DFT results

Calculations on a Ga atom (in a molecule with no bond to the surface; bonded to 3 C) of intact adsorbed GaMe3 on amorphous SiO₂ with 4.1 OH groups/nm² (coverage 0.69 per nm²) with HSE06 ΔSCF on r2SCAN+rVV10 geometries (remark: its lab check passed, but had no case like this; one small patch, and a learned potential made the glass; the surface is metastable, as it has a lower form; its calibration, in a metal, may not carry over) yield a Ga 2p3/2 core ionization energy (relative to the vacuum level of the surface with no adsorbate, calibrated using one experimental peak) of 1122.24 eV.

With a collision-limit estimate on r2SCAN-D4//PBE0-D3(BJ), we obtain for the gas-phase reaction IrCp(CO)(PH3) → IrCp(PH3) + CO (remark: not checked against measurements; a species has a lower, rearranged form) an upper bound on log10(k∞/s⁻¹) at 200 °C of -15.7, an upper bound on log10(k∞/s⁻¹) at 300 °C of -9.7 and an upper bound on log10(k∞/s⁻¹) at 400 °C of -5.6.

Calculations on the gas-phase electron–MoSCl₂ collision process yielding the MoSCl⁺ fragment ion, a neutral Cl atom and 2 free electrons with r2SCAN-D4//ωB97X-D3(BJ) (remark: not checked against measurements) yield a thermochemical threshold E_th(0 K) of 12.47 eV.

With one-shot HSE06 on r2SCAN+rVV10 orbitals and geometries, we obtain for a free-standing ZrO₂ slab (parent phase: polar orthorhombic Pca21, orientation: (110), cation layers: 16) (polar axis c, bare) (remark: not checked against measurements; the k-mesh can miss a band edge) an ionisation energy (mean of both faces) of 6.56 eV, a mean of the top- and bottom-surface EAs of 1.40 eV and a calculated band gap (counting any surface states) of 5.16 eV.

With harmonic transition-state theory on rev-vdW-DF2, we obtain for the reaction Mo(EtCp)* + O* → Mo(cyclo[C(CH2CH2)CHCHCHCH])* + OH* on Mo(110) (remark: this method missed its lab check on barriers) a common logarithm of the rate constant of the forward reaction in s⁻¹ per site, at 200 °C and unit coverages of -6.6, a common logarithm of the rate constant of the forward reaction in s⁻¹ per site, at 300 °C and unit coverages of -3.3, a common logarithm of the rate constant of the forward reaction in s⁻¹ per site, at 400 °C and unit coverages of -1.0 and a log10(k_rev/s⁻¹) at 300 °C, per site at unit coverages of 2.7.

Calculations on the nearest metal to an H on metal at an O vacancy holding one H (charge +1) in reduced-density amorphous InGaZnO₄ (ρ = 5.53 g cm⁻³) with HSE06 ΔSCF on r2SCAN geometries (remark: not checked against measurements; a learned potential made the glass; without the cell's charged background, about 0.2 eV higher per unit of positive charge; some sites aren't minima in HSE06; some sites include a lasting rearrangement of the glass) yield a mean shift in In 3d core-electron binding energy (ΔCEBE) across 6 sites where the atom is indium, measured from that element's average in the defect-free film of 0.26 eV, a minimum In 3d core-level binding-energy shift over 6 In sites (relative to the In mean in the defect-free film) of -0.11 eV and an In 3d binding energy minus its mean over In atoms in the defect-free film, highest of 6 sites where the atom in question is In of 0.60 eV.

Calculations on interfacial Co at coincident Cu(111)/Ti(0001) (substituting on the most open Cu site, one solute atom per 0.66 nm², matched at 4:3 surface cells, rotated by 30°, Ti strained by -0.6% and -0.6%) with r2SCAN (remark: not checked against measurements; an idealized interface, with no sites tried inside the Ti) yield a dopant or impurity segregation energy, bulk Cu substitutional site as zero (negative if trapped) of -0.22 eV.

With rev-vdW-DF2, we obtain for TaF₅ adsorbed on the bare (0001) facet of Co (coverage 1.19 per nm², intact) (remark: the same calculation in r2SCAN+rVV10 missed its lab check; counts from the monomer, though the vapour can be largely dimers) an E_slab+ads − E_slab − E_ads,free of -0.62 eV.

With r2SCAN, we obtain for wurtzite Al0.67Sc0.33N with B on 12.5% of the cation sites (stress-free, one quasi-random Al26Sc16B6N48 cell) (remark: the same calculation in r2SCAN+rVV10 missed its lab check) a kt² of 15.4 %.

Calculations on the SnCl₂ + NH₂ dissociation channel of the isolated SnCl₂(NH₂) molecule with B2GP-PLYP-D3(BJ)//ωB97X-D3(BJ) (remark: not checked against measurements) yield a bond dissociation energy D_0 of 1.18 eV.

With r2SCAN, we obtain for an O atom (bonded to 3 In and 1 Zn; to 3 In without the defect; 3.38 Å from the defect) at interstitial H (charge -1; as a hydroxyl; nearest metals In at 2.6 Å, Ga at 2.7 Å, In at 2.8 Å, In at 2.9 Å and In at 2.9 Å) in a-InGaZnO (In:Ga:Zn = 2:2:1) (remark: not checked against measurements; a learned potential made the glass; the structure isn't a minimum in HSE06; metals trap two of the electrons, and in HSE06 such forms are almost never as stable as charge +1; includes a lasting rearrangement of the glass; without the cell's charged background, about 0.2 eV higher per unit of positive charge; with the core hole its sign may differ) a ΔE_B(O 1s, initial state) with respect to the pristine-film O average of 0.33 eV and an initial-state O 1s core-level binding energy shift relative to the same atom in the defect-free structure of 0.07 eV.

Calculations on gaseous SbF⁻ (doublet, anion of: antimony monofluoride) with ωB97X-D3(BJ) yield a q_Hirshfeld(Sb) of -0.63 e, a q_Hirshfeld(F) of -0.38 e, a Hirshfeld spin on Sb of 0.95 and a Hirshfeld spin on F of 0.05.

Calculations on adsorbed SiBr₂Cl₂ on Si-terminated C54-TiSi₂(111) with detailed balance with unit sticking on optB88-vdW//rev-vdW-DF2 (remark: the same calculation in rev-vdW-DF2 missed its lab check on binding energies) yield a common logarithm of the desorption rate coefficient k_des in s⁻¹ at 200 °C of 11.6, a common logarithm of the desorption rate coefficient k_des in s⁻¹ at 300 °C of 12.5 and a common logarithm of the desorption rate coefficient k_des in s⁻¹ at 400 °C of 13.0.

With r2SCAN, we obtain for an O atom (bonded to 3 Ga; 2.69 Å from the defect) at an O vacancy (charge +2; the missing O was bonded to 2 Ga and 1 Zn; nearest metals Zn at 2.6 Å, Ga at 2.9 Å, Ga at 3.0 Å, Ga at 3.1 Å and Ga at 3.2 Å) in a-GaZnO (Ga:Zn = 2:1) (remark: such values missed their lab check; a learned potential made the glass) a NQCC C_Q for ¹⁷O of 5.62 MHz and a η (EFG) of 0.60.

With HSE06, we obtain for oxygen interstitial close to the amorphous Al₂O₃/amorphous InGa₃Zn₂O₈ interface (2.9 Å into the amorphous Al2O3 from interface 2, bonded to 4 Al at charge +2, bonded to 3 Al at charge -2) (remark: one site in one model; a metastable level; the glass itself may hold the carrier; this method missed its lab check) a (+1/0) charge transition level above the a-InGa₃Zn₂O₈ VBM of 0.48 eV, a CTL (+1/0) depth below the a-InGa₃Zn₂O₈ CBM of 2.38 eV, a (+1/0) charge transition level above the a-Al₂O₃ VBM of 0.16 eV, a CTL (+1/0) depth below the a-Al₂O₃ CBM of 5.28 eV, a (0/-1) charge transition level above the a-InGa₃Zn₂O₈ VBM of 2.09 eV and a CTL (0/-1) depth below the a-InGa₃Zn₂O₈ CBM of 0.77 eV.

Calculations on ZrCp(NMe2)3 adsorbed on β-Si3N4(0001) with 6.0 OH and 6.0 NH per nm² (coverage 0.67 per nm², intact) with HSE06-D3//r2SCAN+rVV10 (remark: not checked against measurements; the surface is metastable, as it has a lower form; at best metastable, as a reacted form is lower in r2SCAN+rVV10) yield an E_slab+ads − E_slab − E_ads,free of -0.78 eV.

Calculations on rock-salt NbC (space group Fm3̄m) with r2SCAN (remark: not checked against measurements) yield a ballistic conductance per unit area across the (001) plane of 0.919 ×10¹⁵ S/m², a ballistic conductance per unit area across the (110) plane of 1.05 ×10¹⁵ S/m², a ballistic conductance per unit area across the (111) plane of 1.11 ×10¹⁵ S/m² and an orientation-averaged ballistic conductance per unit area of 1.05 ×10¹⁵ S/m².

Calculations on a C atom (bonded to H and 2 N; C-N 1.32 to 1.36 Å) of gaseous 1,2,4-triazole (isolated molecule) with r2SCAN+rVV10 yield a d_C-H of 1.08 Å.

Calculations on the gas-phase dissociative electron attachment e⁻ + FeCpH(CO) → FeH(CO) + Cp⁻ with PBE0-D3(BJ)//ωB97X-D3(BJ) (remark: not checked against measurements) yield a thermochemical threshold E_th(0 K) of 1.24 eV.

With ωB97X-D3(BJ), we obtain for the reactant complex of the gas-phase ligand exchange MoO2F2 + SiH3N(CH3)2 → MoO2(N(CH3)2)F + SiH3F (singlet) a separation of the silicon and fluorine atoms between which the reaction forms a bond of 2.73 Å and a Mayer bond order for the silicon–fluorine bond established in the course of the reaction of 0.04.

Calculations on a vacancy of La next to interstitial H in rhombohedral LaAlO3 (space group R-3c) (charge -2, atom: O with 1 H at 0.97 Å, 2 Al at 1.99 Å and 3 La at 2.72 to 3.13 Å, 1.0 Å from the defect) with PBEsol ΔSCF on r2SCAN geometries (remark: such values missed their lab check) yield a ΔE_B(O 1s) relative to the perfect crystal of 2.07 eV.

Calculations on an O atom (bonded to 4 Zn; 3.35 Å from the defect) at an O vacancy holding one H (charge +1; as H on metal; the missing O was bonded to 1 In and 3 Zn; nearest metals Zn at 1.7 Å, In at 2.1 Å, Zn at 2.2 Å, Zn at 2.5 Å and Zn at 3.1 Å) in a-InZnO (In:Zn = 1:3) with HSE06 on r2SCAN geometries (remark: such values missed their lab check; a learned potential made the glass) yield a NQCC C_Q for ¹⁷O of -2.27 MHz.

With ωB97M-V//ωB97X-D3(BJ), we obtain for the gas-phase dissociative electron attachment e⁻ + VO(OiPr)3 → VO(OiPr)2 + OiPr⁻ (remark: not checked against measurements) a thermochemical threshold E_th(0 K) of 1.82 eV.

Calculations on the N–Cu complex (N_{O}–Cuᵢ) in baddeleyite-type HfO₂ (in its lowest form at each charge) with r2SCAN (remark: not checked against measurements) yield a lowest principal value of the elastic dipole tensor for q = +2, E_F = E_VBM (positive = expansive) of 2.8 eV, a middle principal elastic dipole moment at charge +2, Fermi level at VBM (sign convention: positive expands the crystal) of 9.8 eV and a largest elastic dipole eigenvalue at charge +2, Fermi energy at the valence-band maximum (positive if the lattice expands) of 14.8 eV.

Calculations on a Ga atom (bonded to 4 O; 3.78 Å from the defect) at interstitial H (charge +1; as a hydroxyl; nearest metals In at 2.6 Å, In at 2.7 Å, In at 2.7 Å, Zn at 2.9 Å and Ga at 3.0 Å) in a-InGaZnO (In:Ga:Zn = 3:1:2) with r2SCAN (remark: such values missed their lab check; a learned potential made the glass; the structure isn't a minimum in HSE06) yield a ⁷¹Ga QCC (C_Q) of 21.3 MHz and a η (EFG) of 0.10.

Calculations on an isolated pair of neutral Kr and Ba atoms (lowest electronic state found, spin-unrestricted) with scalar-relativistic r2SCAN yield a spin-squared expectation value ⟨S²⟩ at 0.35 Å of 2.00, a spin-squared expectation value ⟨S²⟩ at 0.4 Å of 2.01, a spin-squared expectation value ⟨S²⟩ at 0.45 Å of 0.00, a spin-squared expectation value ⟨S²⟩ at 0.5 Å of 2.00, a spin-squared expectation value ⟨S²⟩ at 0.6 Å of 12.02 and a spin-squared expectation value ⟨S²⟩ at 0.7 Å of 0.00.

Calculations on a Hf vacancy (V_{Hf}) in HfSiO₄ (space group I4₁/amd) (net spin 2 μB at charge +2 and 1 μB at charge +1, in a metastable form at charge +1) with HISS + one-dimensional multiphonon theory with HSE06 coupling (remark: such values missed their lab check badly, and real capture can be far faster) yield a hole capture cross section by direct multiphonon emission at 300 K for the defect in charge state +1 of 1.1e-18 cm².

With HSE06 (partly with r2SCAN force constants) + T-matrix and Boltzmann transport, we obtain for a Hf-for-Ga substitution (Hf_{Ga}) in beta-Ga₂O₃ (space group C2/m) (octahedral Ga site, charge +1, no free-carrier scattering, averaged over directions) (remark: the same calculation in r2SCAN missed its lab check on dopants that give free carriers; the defect's scattering is probably a little low) a κ_ph (T = 300 K, n_def = 1 × 10¹⁷ cm⁻³) of 16.2 W/mK, a lattice thermal conductivity at 300 K for a defect concentration of 1 × 10¹⁸ cm⁻³ of 16.2 W/mK, a phonon thermal conductivity at 300 K and a defect density of 1 × 10¹⁹ cm⁻³ of 15.7 W/mK, a κ_L at 300 K with 1 × 10²⁰ defects/cm³ of 13.2 W/mK and a phonon thermal conductivity at 300 K and a defect density of 1 × 10²¹ cm⁻³ of 7.91 W/mK.

With rev-vdW-DF2, we obtain for the step with initial state cyclo[C(CH(CH₃)₂)CH₂CH₂CH(CH₃)CHCH]* and final state cyclo[C(CH(CH₃)₂)CH₂CH₂C(CH₃)CHCH]* + H* on Ru (101̄1) a breaking C-H bond distance at the TS of 1.55 Å, a transition-state imaginary-mode wavenumber with immobile slab atoms, sign dropped of 826 cm^-1, a Bader charge on the adsorbate in the transition state (net) of -0.37 e and a zero-point energy correction to the forward activation energy of -0.11 eV.

Calculations on tetrakis(dimethylamido)molybdenum adsorbed on a full inhibitor layer of aniline (bound by aniline + OH* → C6H6N* + H2O; 4.5 per nm²), less one molecule per cell, on amorphous Al2O3 with 7.2 OH per nm² (1.11 nm² cell, gas at 10 Pa) with transition-state theory on rev-vdW-DF2//r2SCAN+rVV10 (remark: not checked against measurements; one patch of a glass that a learned potential made; the slab has a lower form; with estimated vibrations) yield a log10 θ_eq of the intact molecule at 250 °C, neglecting reactions of -9.7.

Calculations on the band of the bend of SiH bonded to three Si (2 modes per cell) at the reacting site after the step SiH4(g) → SiH3* + H* (at the two atoms of one dimer (bare Si and bare Si)) on clean Si(001)-(2×1) surface (2.4 nm² cell) with PBEsol (remark: the product may have lower forms) yield an intensity-weighted band centre (harmonic) of 581 cm^-1.

With LDA, we obtain for perovskite BaTiO₃ with 1 Al and 1 Ta both substituting for Ti per 8 formula units (lowest arrangement found, stress-free, space group Cm, pseudocubic axes a ≤ b ≤ c) (remark: not checked against measurements; includes local shifts around the defects) an avg. Ti polar shift ∥ a of 0.065 Å, a mean Ti polar displacement along the b axis of 0.045 Å and a polar displacement parallel to c averaged over titanium sites of 0.045 Å.